crystal & symmetry & functional & result \\
\hline
hexagonal CuTi4N3 & P6_3/mmc, No. 194 & r2SCAN & average Bader charge of Cu -1.05 e; average Bader charge of Ti 1.65 e; average Bader charge of N -1.84 e \\
monoclinic SrY2IrO6 & P2_1/c, No. 14 & r2SCAN & net magnetization 0.00 μ_B/atom \\
monoclinic Sr2HgO2Br2 & C2/m, No. 12 & r2SCAN & electron effective mass for density of states calculations 0.51 m_0; conduction band effective density of states Nc at 300 K 9e+18 cm⁻³; energy difference between the first and second conduction bands 1.77 eV; effective mass (holes) 3.8 m_0; hole DOS effective mass 9.1 m_0; valence-band effective DOS at 300 K 6.9e+20 cm⁻³ \\
RaAmO3 & R-3c & HSE06 & calculated Eg^dir 2.74 eV \\